Simulation summary

crystal	symmetry	system	theory	computed band gap [eV]
RbInS2	P6_3/mmc	-	PBEsol	1.86
Ge3N4	Fd-3m	keeping the Si3N4 lattice	HSE06@PBE	4.09
PTaC2	P3m1	-	r²SCAN+rVV10	0.00
SnGe3Te4	C2/m	uniaxial [100] strain of -3.6%, laterally clamped	LDA	0.00
AlB2N3	P63/mmc	at 3 GPa	PBE0@PBE	4.19
Sc3InN4	P4/mmm	+2% strain applied along the [100] axis	LAK	0.86
Sc2In3GaN6	Cm	-	HSE06	2.22
TaVO5	Cmcm	at 2 GPa	PBEsol	1.19
SnSi3CGe3	Cm	+1.5% biaxial strain in the (010) plane, other dimensions held	PBEsol	0.00
Ti3MoSi3Ge	Pmm2	biaxially strained by +0.8% in the (100) plane	r2SCAN	0.00
KPbCl3	Pm-3m	-	r2SCAN	2.27
GaAl3B2P6	Cm	-	HSE06@PBE	1.45